DFT results

DFT-HSE06 predicts that RhP3O9 (Cc) has a theoretical minimum direct energy gap of 4.13 eV and a theoretical Eg (with SOC) of 4.10 eV.